Relaxed structures from a DFT study of Cd at the (11-21)[1-100] symmetric tilt grain boundary in hcp Ti

They can include metastable forms and reference structures, such as a clean host or a free molecule. Learned potentials proposed many of the starting structures, and made any amorphous part.

A periodic cell (CdTi107), relaxed in r2SCAN with the first 18 atoms held:
108
Lattice="7.6272 4.865 0 -7.6272 4.865 0 0 0 25.0954" pbc="T T T"
Ti -5.104 5.194 0.187
Ti -0.02 5.194 0.187
Ti 5.065 5.194 0.187
Ti -1.298 2.903 0.936
Ti 3.787 2.903 0.936
Ti 1.244 7.768 0.936
Ti 0.34 0.822 1.793
Ti -2.202 5.687 1.793
Ti 2.883 5.687 1.793
Ti -0.931 3.254 23.303
Ti 4.154 3.254 23.303
Ti 1.611 8.119 23.303
Ti -0.026 0.47 24.159
Ti -2.569 5.335 24.159
Ti 2.516 5.335 24.159
Ti -3.833 2.762 24.909
Ti 1.252 2.762 24.909
Ti -1.291 7.627 24.909
Ti -4.121 3.721 2.435
Ti 0.959 3.718 2.436
Ti -1.583 8.585 2.44
Ti -4.927 6.387 3.165
Ti 0.155 6.388 3.152
Ti 5.239 6.387 3.168
Ti -1.437 4.097 3.904
Ti 3.652 4.101 3.905
Ti 1.116 8.968 3.892
Ti 0.173 1.856 4.456
Ti -2.364 6.721 4.468
Ti 2.723 6.726 4.459
Ti -3.997 4.485 5.218
Ti 1.078 4.483 5.201
Ti 6.167 4.481 5.213
Ti -2.286 2.288 5.947
Ti 2.795 2.296 5.923
Ti 0.274 7.171 5.91
Ti -6.607 5.029 6.602
Ti -1.484 5.028 6.61
Ti 3.545 5.037 6.613
Ti 0.167 2.759 7.343
Ti -2.414 7.694 7.352
Ti 2.701 7.678 7.355
Ti 1.037 5.426 8.015
Ti -4.072 5.439 8.056
Ti 6.147 5.401 8.087
Ti 2.652 3.21 8.637
Ti 0.167 8.067 8.609
Ti -2.412 3.188 8.661
Ti 1.086 0.895 9.417
Ti 3.605 5.786 9.395
Cd -1.501 5.834 9.469
Ti 0.27 3.549 10.118
Ti -4.792 3.571 10.119
Ti 5.352 3.67 10.133
Ti -4.15 6.433 10.737
Ti -1.616 1.609 10.752
Ti 0.985 6.499 10.795
Ti 2.543 4.34 11.597
Ti 0.002 9.228 11.625
Ti -2.517 4.291 11.663
Ti -1.25 6.928 12.348
Ti 1.271 2.054 12.352
Ti 3.798 6.888 12.359
Ti -5.085 4.485 12.728
Ti 0.018 4.489 12.773
Ti 5.089 4.484 12.765
Ti -1.271 1.923 13.506
Ti -3.779 6.756 13.473
Ti 1.293 6.793 13.511
Ti 2.204 3.988 14.34
Ti -0.35 8.868 14.35
Ti -2.917 3.994 14.355
Ti 1.574 1.113 14.976
Ti -0.985 5.978 14.982
Ti 4.1 5.972 14.996
Ti -0.164 3.305 15.72
Ti 4.915 3.303 15.716
Ti 2.372 8.18 15.731
Ti -1.133 0.738 16.464
Ti -3.677 5.607 16.466
Ti 1.409 5.603 16.456
Ti -2.725 2.986 17.015
Ti 2.357 2.99 17.016
Ti -0.187 7.849 17.016
Ti -6.202 5.246 17.744
Ti -1.113 5.242 17.744
Ti 3.972 5.243 17.749
Ti -0.282 2.581 18.488
Ti -2.822 7.445 18.488
Ti 2.26 7.446 18.487
Ti -3.553 4.676 19.162
Ti 1.53 4.678 19.162
Ti 6.617 4.678 19.164
Ti -2.716 2.016 19.911
Ti 2.369 2.015 19.908
Ti -0.175 6.881 19.909
Ti -6.189 4.272 20.637
Ti -1.105 4.272 20.637
Ti 3.981 4.271 20.636
Ti -0.153 1.657 21.184
Ti -2.697 6.521 21.184
Ti 2.388 6.521 21.183
Ti -3.665 3.954 21.933
Ti 1.42 3.955 21.933
Ti -1.123 8.82 21.933
Ti -5.4 6.148 22.664
Ti -0.316 6.148 22.664
Ti 4.769 6.148 22.664

A periodic cell (CdTi107), relaxed in r2SCAN with the first 18 atoms held:
108
Lattice="7.6272 4.865 0 -7.6272 4.865 0 0 0 25.0954" pbc="T T T"
Ti -5.104 5.194 0.187
Ti -0.02 5.194 0.187
Ti 5.065 5.194 0.187
Ti -1.298 2.903 0.936
Ti 3.787 2.903 0.936
Ti 1.244 7.768 0.936
Ti 0.34 0.822 1.793
Ti -2.202 5.687 1.793
Ti 2.883 5.687 1.793
Ti -0.931 3.254 23.303
Ti 4.154 3.254 23.303
Ti 1.611 8.119 23.303
Ti -0.026 0.47 24.159
Ti -2.569 5.335 24.159
Ti 2.516 5.335 24.159
Ti -3.833 2.762 24.909
Ti 1.252 2.762 24.909
Ti -1.291 7.627 24.909
Ti -4.128 3.717 2.431
Ti 0.955 3.713 2.43
Ti -1.587 8.579 2.433
Ti -2.388 1.531 3.156
Ti -4.93 6.397 3.162
Ti 0.158 6.39 3.154
Ti -1.424 4.095 3.915
Ti 3.664 4.096 3.917
Ti 1.119 8.957 3.9
Ti 0.179 1.861 4.47
Ti -2.356 6.723 4.479
Ti 2.732 6.721 4.48
Ti -3.992 4.489 5.175
Ti 1.101 4.48 5.171
Ti 6.179 4.489 5.173
Ti 0.243 7.131 5.939
Ti -2.314 2.28 5.961
Ti 2.784 2.275 5.963
Ti -6.634 5.013 6.594
Ti -1.53 5.003 6.619
Ti 3.557 4.999 6.639
Ti 0.182 2.811 7.318
Ti -2.339 7.682 7.321
Ti 2.706 7.672 7.308
Ti 1.101 5.382 8.05
Ti -3.944 5.441 8.057
Ti 6.182 5.432 8.065
Ti -2.314 3.204 8.733
Ti 2.745 3.164 8.716
Ti 0.208 8.046 8.653
Ti 1.099 0.968 9.313
Ti -1.394 5.812 9.364
Ti 3.663 5.787 9.415
Cd -4.885 3.629 10.138
Ti 0.266 3.555 10.141
Ti 5.368 3.572 10.114
Ti -1.497 1.46 10.784
Ti 1.019 6.299 10.787
Ti -4.058 6.393 10.796
Ti -2.398 4.218 11.51
Ti 2.63 4.277 11.576
Ti 0.082 9.134 11.561
Ti 1.339 1.967 12.325
Ti -1.216 6.824 12.302
Ti 3.86 6.813 12.302
Ti 0.043 4.378 12.817
Ti 5.14 4.381 12.808
Ti -5.13 4.391 12.894
Ti -1.198 1.817 13.519
Ti 1.358 6.636 13.55
Ti -3.742 6.687 13.519
Ti -2.806 3.925 14.271
Ti -0.211 8.795 14.32
Ti 2.311 3.938 14.35
Ti 1.543 1.175 15.013
Ti -0.999 6.008 14.981
Ti 4.094 6.019 14.979
Ti -0.17 3.344 15.701
Ti 4.931 3.337 15.69
Ti 2.375 8.212 15.705
Ti -1.083 0.739 16.415
Ti -3.623 5.604 16.4
Ti 1.452 5.611 16.426
Ti -2.712 2.977 17.028
Ti -0.173 7.839 17.043
Ti 2.374 2.977 17.056
Ti 4.013 5.216 17.747
Ti -6.156 5.215 17.765
Ti -1.074 5.216 17.76
Ti -0.24 2.554 18.472
Ti -2.783 7.421 18.473
Ti 2.302 7.42 18.48
Ti -3.558 4.691 19.15
Ti 1.53 4.691 19.164
Ti 6.613 4.69 19.16
Ti -2.711 2.033 19.902
Ti 2.373 2.032 19.914
Ti -0.167 6.897 19.906
Ti -6.164 4.272 20.62
Ti -1.08 4.272 20.618
Ti 4.005 4.273 20.616
Ti -0.146 1.649 21.193
Ti -2.688 6.514 21.19
Ti 2.396 6.514 21.197
Ti -3.648 3.944 21.935
Ti 1.437 3.943 21.941
Ti -1.106 8.808 21.939
Ti -5.388 6.135 22.665
Ti -0.304 6.135 22.663
Ti 4.783 6.136 22.663

A periodic cell (CdTi107), relaxed in r2SCAN with the first 18 atoms held:
108
Lattice="7.6272 4.865 0 -7.6272 4.865 0 0 0 25.0954" pbc="T T T"
Ti -5.104 5.194 0.187
Ti -0.02 5.194 0.187
Ti 5.065 5.194 0.187
Ti -1.298 2.903 0.936
Ti 3.787 2.903 0.936
Ti 1.244 7.768 0.936
Ti 0.34 0.822 1.793
Ti -2.202 5.687 1.793
Ti 2.883 5.687 1.793
Ti -0.931 3.254 23.303
Ti 4.154 3.254 23.303
Ti 1.611 8.119 23.303
Ti -0.026 0.47 24.159
Ti -2.569 5.335 24.159
Ti 2.516 5.335 24.159
Ti -3.833 2.762 24.909
Ti 1.252 2.762 24.909
Ti -1.291 7.627 24.909
Ti -4.139 3.72 2.438
Ti 0.957 3.723 2.43
Ti -1.595 8.583 2.421
Ti -2.391 1.542 3.146
Ti -4.928 6.405 3.163
Ti 0.162 6.404 3.161
Ti -1.423 4.108 3.902
Ti 3.658 4.111 3.917
Ti 1.118 8.972 3.924
Ti 0.181 1.876 4.459
Ti -2.361 6.727 4.466
Ti 2.717 6.728 4.49
Ti 6.189 4.501 5.139
Ti -3.98 4.483 5.177
Ti 1.102 4.485 5.189
Ti -2.28 2.249 5.927
Ti 2.81 2.268 5.946
Ti 0.213 7.119 5.93
Ti -1.56 4.98 6.603
Ti 3.556 5.027 6.621
Ti -6.64 5.057 6.588
Ti -2.327 7.694 7.291
Ti 2.777 7.707 7.347
Ti 0.179 2.805 7.365
Ti 1.138 5.44 8.1
Ti -3.95 5.476 8.094
Ti 6.182 5.477 8.113
Ti -2.389 3.191 8.641
Ti 2.732 3.208 8.648
Cd 0.207 8.1 8.701
Ti 1.157 0.972 9.364
Ti -1.423 5.746 9.354
Ti 3.67 5.756 9.395
Ti -4.774 3.557 10.1
Ti 0.314 3.611 10.102
Ti 5.358 3.57 10.161
Ti -1.629 1.624 10.776
Ti 0.904 6.418 10.811
Ti -4.165 6.456 10.775
Ti -2.527 4.381 11.609
Ti 2.558 4.362 11.62
Ti -0.005 9.234 11.586
Ti 1.251 2.073 12.372
Ti -1.284 6.946 12.414
Ti 3.803 6.947 12.376
Ti -5.108 4.51 12.718
Ti -0.006 4.509 12.747
Ti 5.079 4.529 12.748
Ti -1.278 1.961 13.511
Ti -3.826 6.816 13.494
Ti 1.271 6.817 13.51
Ti -2.924 4.049 14.332
Ti 2.17 4.037 14.341
Ti -0.365 8.916 14.337
Ti 1.577 1.12 14.992
Ti -0.964 5.98 15.003
Ti 4.115 5.987 14.995
Ti -0.163 3.312 15.729
Ti 4.922 3.312 15.717
Ti 2.377 8.183 15.725
Ti -1.139 0.745 16.478
Ti -3.681 5.613 16.479
Ti 1.404 5.611 16.48
Ti -2.719 3.007 16.999
Ti 2.366 3.005 17.004
Ti -0.177 7.871 17.004
Ti -6.202 5.264 17.745
Ti -1.116 5.263 17.748
Ti 3.97 5.264 17.743
Ti -0.287 2.597 18.488
Ti -2.827 7.463 18.486
Ti 2.257 7.463 18.487
Ti -3.544 4.678 19.165
Ti 1.542 4.678 19.166
Ti 6.626 4.678 19.166
Ti -2.711 2.018 19.91
Ti 2.374 2.017 19.911
Ti -0.168 6.882 19.911
Ti -6.19 4.275 20.642
Ti -1.105 4.275 20.643
Ti 3.98 4.275 20.642
Ti -0.15 1.662 21.18
Ti -2.693 6.528 21.179
Ti 2.392 6.528 21.18
Ti -3.666 3.961 21.932
Ti 1.42 3.961 21.932
Ti -1.123 8.826 21.933
Ti -5.402 6.152 22.664
Ti -0.317 6.152 22.664
Ti 4.768 6.152 22.664

A periodic cell (CdTi107), relaxed in r2SCAN with the first 18 atoms held:
108
Lattice="7.6272 4.865 0 -7.6272 4.865 0 0 0 25.0954" pbc="T T T"
Ti -5.104 5.194 0.187
Ti -0.02 5.194 0.187
Ti 5.065 5.194 0.187
Ti -1.298 2.903 0.936
Ti 3.787 2.903 0.936
Ti 1.244 7.768 0.936
Ti 0.34 0.822 1.793
Ti -2.202 5.687 1.793
Ti 2.883 5.687 1.793
Ti -0.931 3.254 23.303
Ti 4.154 3.254 23.303
Ti 1.611 8.119 23.303
Ti -0.026 0.47 24.159
Ti -2.569 5.335 24.159
Ti 2.516 5.335 24.159
Ti -3.833 2.762 24.909
Ti 1.252 2.762 24.909
Ti -1.291 7.627 24.909
Ti -4.122 3.703 2.435
Ti 0.963 3.703 2.432
Ti -1.58 8.566 2.431
Ti -4.928 6.373 3.161
Ti 0.155 6.374 3.161
Ti 5.241 6.372 3.154
Ti -1.43 4.075 3.898
Ti 3.656 4.076 3.904
Ti 1.114 8.943 3.904
Ti 0.177 1.837 4.481
Ti -2.366 6.699 4.473
Ti 2.719 6.702 4.478
Ti -3.995 4.454 5.199
Ti 1.092 4.458 5.189
Ti 6.175 4.454 5.18
Ti -2.306 2.247 5.929
Ti 2.778 2.245 5.945
Ti 0.241 7.114 5.944
Ti -6.616 4.973 6.617
Ti -1.529 4.974 6.6
Ti 3.552 4.974 6.61
Ti 0.183 2.773 7.343
Ti -2.367 7.631 7.331
Ti 2.713 7.635 7.356
Ti 6.15 5.401 8.02
Ti -4.015 5.394 8.063
Ti 1.081 5.382 8.059
Ti -2.37 3.166 8.664
Ti 2.721 3.174 8.698
Ti 0.151 8.027 8.679
Ti 1.122 0.924 9.39
Ti -1.44 5.748 9.376
Ti 3.671 5.777 9.379
Ti 0.249 3.491 10.147
Ti 5.333 3.544 10.095
Ti -4.818 3.544 10.151
Ti -1.523 1.443 10.714
Ti 0.982 6.267 10.746
Ti -4.006 6.339 10.758
Ti -2.44 4.145 11.538
Ti 2.645 4.23 11.537
Cd 0.141 8.983 11.562
Ti 1.386 1.932 12.3
Ti -1.332 6.657 12.25
Ti 3.9 6.78 12.333
Ti 0.063 4.362 12.83
Ti -5.023 4.348 12.874
Ti 5.038 4.325 12.951
Ti -1.141 1.8 13.506
Ti -3.75 6.677 13.542
Ti 1.35 6.657 13.492
Ti -2.682 3.964 14.317
Ti 2.387 3.991 14.316
Ti -0.17 8.852 14.364
Ti 1.575 1.231 15.013
Ti -0.963 6.104 14.969
Ti 4.13 6.093 15.016
Ti -5.25 3.369 15.652
Ti -0.156 3.387 15.687
Ti 4.922 3.373 15.7
Ti -1.068 0.777 16.424
Ti -3.604 5.618 16.422
Ti 1.48 5.636 16.416
Ti -2.708 2.999 17.08
Ti 2.388 2.996 17.065
Ti -0.164 7.865 17.065
Ti -6.139 5.224 17.748
Ti -1.062 5.234 17.74
Ti 4.026 5.229 17.758
Ti -0.211 2.583 18.476
Ti -2.759 7.444 18.484
Ti 2.33 7.444 18.469
Ti -3.543 4.722 19.168
Ti 1.542 4.721 19.158
Ti 6.63 4.723 19.162
Ti -2.711 2.048 19.908
Ti 2.373 2.05 19.906
Ti -0.168 6.912 19.903
Ti -6.157 4.282 20.614
Ti -1.073 4.283 20.614
Ti 4.012 4.284 20.621
Ti -0.142 1.658 21.203
Ti -2.684 6.522 21.205
Ti 2.4 6.523 21.198
Ti -3.642 3.946 21.939
Ti 1.442 3.949 21.936
Ti -1.1 8.812 21.935
Ti -5.384 6.139 22.664
Ti -0.299 6.139 22.664
Ti 4.785 6.139 22.665

A periodic cell (CdTi107), relaxed in r2SCAN with the first 18 atoms held:
108
Lattice="7.6272 4.865 0 -7.6272 4.865 0 0 0 25.0954" pbc="T T T"
Ti -5.104 5.194 0.187
Ti -0.02 5.194 0.187
Ti 5.065 5.194 0.187
Ti -1.298 2.903 0.936
Ti 3.787 2.903 0.936
Ti 1.244 7.768 0.936
Ti 0.34 0.822 1.793
Ti -2.202 5.687 1.793
Ti 2.883 5.687 1.793
Ti -0.931 3.254 23.303
Ti 4.154 3.254 23.303
Ti 1.611 8.119 23.303
Ti -0.026 0.47 24.159
Ti -2.569 5.335 24.159
Ti 2.516 5.335 24.159
Ti -3.833 2.762 24.909
Ti 1.252 2.762 24.909
Ti -1.291 7.627 24.909
Ti -4.11 3.694 2.428
Ti 0.973 3.693 2.427
Ti -1.569 8.558 2.432
Ti 0.171 6.366 3.148
Ti -4.914 6.37 3.153
Ti 5.255 6.37 3.152
Ti -1.409 4.071 3.909
Ti 3.674 4.07 3.904
Ti 1.131 8.933 3.894
Ti 0.205 1.835 4.475
Ti -2.338 6.7 4.486
Ti 2.747 6.698 4.483
Ti -3.97 4.462 5.178
Ti 1.118 4.459 5.178
Ti 6.2 4.464 5.186
Ti -2.297 2.24 5.949
Ti 0.252 7.101 5.93
Ti 2.795 2.238 5.952
Ti -6.594 4.955 6.599
Ti -1.511 4.954 6.63
Ti 3.581 4.953 6.621
Ti 0.209 2.769 7.295
Ti -2.323 7.628 7.324
Ti 2.759 7.628 7.315
Ti -3.966 5.379 8.063
Ti 1.103 5.378 8.057
Ti 6.194 5.386 8.068
Ti -2.337 3.15 8.725
Ti 2.76 3.169 8.695
Ti 0.223 8.032 8.677
Ti 1.132 0.926 9.319
Ti -1.415 5.756 9.4
Ti 3.649 5.787 9.392
Ti 0.239 3.512 10.107
Ti -4.872 3.555 10.12
Ti 5.31 3.582 10.108
Ti -1.514 1.361 10.815
Ti -4.087 6.275 10.776
Ti 1.025 6.285 10.767
Ti 0.198 9.062 11.404
Ti 2.588 4.193 11.517
Ti -2.451 4.134 11.565
Cd -1.323 6.752 12.242
Ti 1.296 1.882 12.279
Ti 3.826 6.758 12.27
Ti 0.04 4.276 12.797
Ti -5.103 4.327 12.865
Ti 4.957 4.357 12.914
Ti -1.239 1.788 13.544
Ti -3.779 6.602 13.591
Ti 1.411 6.608 13.607
Ti -0.24 8.826 14.239
Ti -2.808 3.908 14.328
Ti 2.345 3.925 14.309
Ti 1.457 1.215 14.998
Ti -1.086 6.07 15.007
Ti 3.997 6.093 15.034
Ti -5.316 3.431 15.71
Ti -0.213 3.42 15.674
Ti 4.862 3.426 15.706
Ti -1.103 0.783 16.378
Ti 1.436 5.643 16.396
Ti -3.651 5.651 16.399
Ti -0.21 7.879 17.023
Ti -2.75 3.011 17.069
Ti 2.33 3.006 17.055
Ti -6.179 5.241 17.793
Ti -1.087 5.242 17.764
Ti 3.989 5.238 17.789
Ti -0.262 2.575 18.456
Ti -2.807 7.435 18.473
Ti 2.274 7.44 18.461
Ti 6.574 4.722 19.147
Ti -3.594 4.722 19.163
Ti 1.491 4.722 19.164
Ti -2.735 2.069 19.912
Ti 2.355 2.071 19.911
Ti -0.189 6.938 19.9
Ti -6.174 4.299 20.62
Ti -1.092 4.299 20.61
Ti 3.996 4.298 20.621
Ti -0.16 1.673 21.181
Ti -2.702 6.536 21.189
Ti 2.382 6.538 21.186
Ti -3.656 3.965 21.947
Ti 1.427 3.965 21.947
Ti -1.114 8.831 21.941
Ti -5.403 6.15 22.66
Ti -0.317 6.15 22.657
Ti 4.767 6.149 22.662

A slab (CdTi107, net moment 7.9 μB), relaxed in r2SCAN with the first 18 atoms held:
108
Lattice="7.6272 4.865 0 -7.6272 4.865 0 0 0 37.01" pbc="T T F"
Ti -0.97 3.308 15.317
Ti 4.115 3.308 15.317
Ti 1.572 8.173 15.317
Ti -0.056 0.52 16.17
Ti -2.598 5.385 16.17
Ti 2.486 5.385 16.17
Ti -3.851 2.805 16.9
Ti 1.233 2.805 16.9
Ti -1.309 7.67 16.9
Ti -5.126 5.236 17.321
Ti -0.042 5.236 17.321
Ti 5.043 5.236 17.321
Ti -1.321 2.948 18.048
Ti 3.763 2.948 18.048
Ti 1.221 7.813 18.048
Ti 0.301 0.866 18.909
Ti -2.242 5.731 18.909
Ti 2.843 5.731 18.909
Ti -2.887 4.08 6.49
Ti 2.195 4.082 6.489
Ti -0.347 8.95 6.49
Ti 1.713 1.144 7.073
Ti -0.829 6.01 7.073
Ti 4.256 6.01 7.073
Ti -0.219 3.353 7.69
Ti 4.866 3.354 7.69
Ti 2.324 8.217 7.69
Ti -1.12 0.782 8.477
Ti -3.662 5.646 8.477
Ti 1.423 5.646 8.478
Ti -2.783 3.006 9.03
Ti 2.303 3.006 9.03
Ti -0.24 7.871 9.029
Ti -6.156 5.227 9.728
Ti -1.071 5.227 9.728
Ti 4.014 5.228 9.729
Ti -0.262 2.583 10.489
Ti -2.804 7.448 10.489
Ti 2.28 7.449 10.489
Ti -3.568 4.724 11.185
Ti 1.517 4.723 11.185
Ti 6.602 4.723 11.185
Ti -2.747 2.06 11.897
Ti 2.338 2.06 11.897
Ti -0.204 6.925 11.897
Ti -6.182 4.305 12.621
Ti -1.098 4.305 12.621
Ti 3.987 4.305 12.621
Ti -0.183 1.674 13.227
Ti -2.725 6.539 13.227
Ti 2.36 6.539 13.227
Ti -3.658 3.957 13.955
Ti 1.427 3.957 13.955
Ti -1.116 8.822 13.955
Ti -5.391 6.151 14.678
Ti -0.306 6.15 14.677
Ti 4.779 6.15 14.678
Ti -4.122 3.714 19.543
Ti 0.964 3.714 19.543
Ti -1.58 8.578 19.542
Ti -2.389 1.527 20.256
Ti -4.932 6.392 20.259
Ti 0.153 6.393 20.26
Ti -1.441 4.1 21.003
Ti 3.642 4.1 21.008
Ti 1.101 8.966 21.009
Ti 0.189 1.873 21.599
Ti -2.354 6.737 21.595
Ti 2.732 6.736 21.597
Ti -4.006 4.512 22.303
Ti 1.078 4.513 22.306
Ti 6.161 4.512 22.3
Ti -2.32 2.29 23.055
Ti 2.763 2.292 23.061
Ti 0.218 7.159 23.06
Ti -6.614 5.001 23.743
Ti -1.529 4.999 23.733
Ti 3.557 4.996 23.743
Ti 0.18 2.786 24.43
Ti -2.363 7.645 24.419
Ti 2.721 7.653 24.414
Ti -4.037 5.403 25.182
Ti 1.048 5.404 25.175
Ti 6.136 5.399 25.169
Ti -2.315 3.206 25.791
Ti 2.771 3.21 25.817
Ti 0.232 8.068 25.813
Ti 1.039 1.026 26.537
Ti -1.497 5.887 26.525
Ti 3.566 5.894 26.537
Ti -4.909 3.649 27.293
Ti 0.213 3.636 27.312
Ti 5.281 3.666 27.291
Ti -1.54 1.461 27.945
Ti -4.061 6.307 27.929
Ti 1.014 6.294 27.977
Ti -2.417 4.089 28.507
Ti 0.138 8.955 28.54
Ti 2.693 4.075 28.553
Ti 3.532 6.652 29.34
Ti 0.885 1.749 29.413
Ti -1.56 6.646 29.369
Ti -4.628 4.508 29.929
Ti 0.372 4.521 29.934
Ti 5.528 4.561 29.965
Ti -1.692 2.557 30.546
Ti 0.905 7.458 30.519
Cd 3.503 2.561 30.771

A slab (CdTi108, net moment 7.3 μB), relaxed in r2SCAN with the first 18 atoms held:
109
Lattice="7.6272 4.865 0 -7.6272 4.865 0 0 0 37.01" pbc="T T F"
Ti -0.97 3.308 15.317
Ti 4.115 3.308 15.317
Ti 1.572 8.173 15.317
Ti -0.056 0.52 16.17
Ti -2.598 5.385 16.17
Ti 2.486 5.385 16.17
Ti -3.851 2.805 16.9
Ti 1.233 2.805 16.9
Ti -1.309 7.67 16.9
Ti -5.126 5.236 17.321
Ti -0.042 5.236 17.321
Ti 5.043 5.236 17.321
Ti -1.321 2.948 18.048
Ti 3.763 2.948 18.048
Ti 1.221 7.813 18.048
Ti 0.301 0.866 18.909
Ti -2.242 5.731 18.909
Ti 2.843 5.731 18.909
Ti -2.888 4.082 6.49
Ti 2.196 4.082 6.49
Ti -0.346 8.949 6.49
Ti 1.714 1.145 7.073
Ti -0.828 6.01 7.073
Ti 4.256 6.01 7.073
Ti -0.218 3.353 7.69
Ti 4.867 3.353 7.691
Ti 2.325 8.218 7.69
Ti -1.119 0.781 8.478
Ti -3.662 5.646 8.477
Ti 1.423 5.646 8.478
Ti -2.782 3.006 9.03
Ti 2.303 3.006 9.03
Ti -0.24 7.871 9.03
Ti -6.156 5.228 9.728
Ti -1.071 5.228 9.728
Ti 4.014 5.228 9.728
Ti -0.262 2.584 10.489
Ti -2.804 7.449 10.489
Ti 2.28 7.449 10.489
Ti -3.568 4.724 11.185
Ti 1.517 4.723 11.185
Ti 6.602 4.723 11.185
Ti -2.746 2.06 11.897
Ti 2.338 2.06 11.897
Ti -0.204 6.925 11.897
Ti -6.182 4.305 12.621
Ti -1.097 4.305 12.621
Ti 3.987 4.305 12.621
Ti -0.183 1.675 13.227
Ti -2.725 6.54 13.227
Ti 2.36 6.54 13.227
Ti -3.658 3.957 13.955
Ti 1.427 3.957 13.955
Ti -1.115 8.822 13.955
Ti -5.391 6.151 14.678
Ti -0.306 6.15 14.678
Ti 4.778 6.15 14.678
Ti -4.12 3.713 19.538
Ti 0.964 3.711 19.537
Ti -1.579 8.577 19.539
Ti -2.387 1.529 20.259
Ti -4.929 6.393 20.262
Ti 0.156 6.392 20.256
Ti -1.435 4.098 21.008
Ti 3.65 4.098 21.008
Ti 1.106 8.961 21.001
Ti 0.195 1.873 21.598
Ti -2.344 6.738 21.602
Ti 2.739 6.74 21.603
Ti -3.996 4.514 22.292
Ti 1.087 4.513 22.284
Ti 6.171 4.513 22.291
Ti -2.32 2.294 23.07
Ti 2.768 2.293 23.075
Ti 0.225 7.156 23.066
Ti -6.606 4.993 23.72
Ti -1.521 4.995 23.742
Ti 3.56 4.994 23.738
Ti 0.198 2.795 24.409
Ti -2.35 7.661 24.42
Ti 2.734 7.667 24.421
Ti -3.999 5.395 25.176
Ti 1.085 5.397 25.162
Ti 6.168 5.402 25.163
Ti -2.293 3.203 25.84
Ti 2.798 3.193 25.844
Ti 0.263 8.064 25.815
Ti 1.06 1.006 26.472
Ti -1.479 5.903 26.502
Ti 3.601 5.897 26.489
Ti 0.222 3.648 27.277
Ti 5.315 3.669 27.314
Ti -4.881 3.675 27.362
Ti -1.482 1.445 27.964
Ti -3.989 6.329 27.994
Ti 1.009 6.288 27.966
Ti -2.316 4.111 28.547
Ti 2.725 4.125 28.553
Ti 0.174 8.951 28.552
Ti 1.173 1.81 29.234
Ti 3.681 6.704 29.272
Ti -1.466 6.657 29.37
Ti 0.469 4.408 29.98
Ti 5.49 4.469 29.988
Ti -4.533 4.485 30.056
Ti -1.547 2.472 30.54
Ti 1.104 7.329 30.488
Ti 3.386 2.461 30.578
Cd 0.38 0.353 31.436

A slab (CdTi107, net moment 7 μB), relaxed in r2SCAN with the first 18 atoms held:
108
Lattice="7.6272 4.865 0 -7.6272 4.865 0 0 0 37.01" pbc="T T F"
Ti -0.97 3.308 15.317
Ti 4.115 3.308 15.317
Ti 1.572 8.173 15.317
Ti -0.056 0.52 16.17
Ti -2.598 5.385 16.17
Ti 2.486 5.385 16.17
Ti -3.851 2.805 16.9
Ti 1.233 2.805 16.9
Ti -1.309 7.67 16.9
Ti -5.126 5.236 17.321
Ti -0.042 5.236 17.321
Ti 5.043 5.236 17.321
Ti -1.321 2.948 18.048
Ti 3.763 2.948 18.048
Ti 1.221 7.813 18.048
Ti 0.301 0.866 18.909
Ti -2.242 5.731 18.909
Ti 2.843 5.731 18.909
Cd -3.44 6.779 5.586
Ti -0.443 8.868 6.436
Ti -2.723 4.014 6.523
Ti 2.248 4.024 6.474
Ti 1.672 1.147 7.032
Ti -0.73 6.031 6.965
Ti 4.274 5.953 7.042
Ti 2.337 8.203 7.664
Ti -0.147 3.391 7.761
Ti 4.975 3.357 7.801
Ti -1.095 0.798 8.463
Ti -3.649 5.624 8.468
Ti 1.484 5.652 8.471
Ti 2.338 3 9.046
Ti -0.169 7.885 9.022
Ti -2.792 2.977 9.051
Ti -6.14 5.246 9.717
Ti -1.082 5.253 9.668
Ti 4.023 5.226 9.754
Ti -0.255 2.598 10.509
Ti -2.798 7.432 10.529
Ti 2.295 7.466 10.496
Ti -3.547 4.721 11.19
Ti 1.525 4.726 11.166
Ti 6.614 4.717 11.161
Ti -2.734 2.051 11.911
Ti 2.35 2.056 11.909
Ti -0.191 6.914 11.898
Ti -6.182 4.304 12.619
Ti -1.099 4.308 12.62
Ti 3.992 4.305 12.629
Ti -0.18 1.672 13.226
Ti -2.72 6.535 13.243
Ti 2.365 6.538 13.223
Ti 1.424 3.96 13.946
Ti -1.116 8.822 13.944
Ti -3.66 3.955 13.952
Ti -5.392 6.152 14.681
Ti -0.302 6.152 14.681
Ti 4.779 6.151 14.686
Ti -4.119 3.711 19.543
Ti 0.966 3.711 19.541
Ti -1.577 8.576 19.542
Ti -2.386 1.524 20.257
Ti -4.93 6.39 20.262
Ti 0.156 6.389 20.258
Ti -1.44 4.097 21
Ti 3.644 4.098 21.006
Ti 1.104 8.963 21.002
Ti 0.193 1.87 21.601
Ti -2.353 6.737 21.597
Ti 2.735 6.733 21.605
Ti -4.006 4.511 22.302
Ti 1.077 4.509 22.302
Ti 6.162 4.511 22.3
Ti -2.316 2.289 23.056
Ti 2.768 2.295 23.067
Ti 0.219 7.163 23.051
Ti -6.604 4.998 23.741
Ti -1.526 4.993 23.73
Ti 3.571 4.991 23.749
Ti 0.188 2.784 24.436
Ti -2.354 7.641 24.423
Ti 2.731 7.653 24.421
Ti 1.05 5.405 25.139
Ti -4.023 5.403 25.181
Ti 6.144 5.396 25.162
Ti -2.31 3.185 25.806
Ti 2.764 3.217 25.833
Ti 0.236 8.065 25.812
Ti 1.033 1.019 26.532
Ti -1.48 5.865 26.518
Ti 3.568 5.876 26.551
Ti 0.26 3.624 27.306
Ti -4.913 3.672 27.289
Ti 5.289 3.666 27.28
Ti -4.046 6.336 27.919
Ti 1.039 6.28 27.925
Ti -1.481 1.45 27.981
Ti -2.411 4.1 28.493
Ti 0.168 8.93 28.542
Ti 2.754 4.055 28.644
Ti -1.567 6.649 29.306
Ti 3.569 6.734 29.258
Ti 0.93 1.724 29.367
Ti -4.562 4.527 29.931
Ti 5.482 4.534 29.931
Ti 0.269 4.573 29.916
Ti 1.023 7.367 30.505
Ti -1.749 2.636 30.557
